At the DFT (LDA) level, a neutral S vacancy (site 2 of 3) in a sheet of Sn3SiS8 (24-atom cell, from the pure elements) (remark: doubtful: it includes the strain energy of another functional's geometry) shows a defect formation enthalpy ΔHf of 1.66 eV.
According to PET-OMat-S (machine-learned potential), PbSnSe2 (R-3m) has a formation enthalpy of -0.50 eV per atom.